At the r2SCAN level, SrTaCu₂As₃ (space group P4₂/mnm) shows an atomic volume of 21.6 Å^3/atom.
According to r2SCAN, Zr₅B₄ (space group P6̄m2) has an atomic volume of 14.6 Å^3/atom.